r2SCAN meta-GGA run on Rb3KNa2Li2Te4 in Fmm2 finished: formation energy referenced to the P-4m2 phases of K₂NaLiTe₂ and Rb₂NaLiTe₂ = 1.916 meV per atom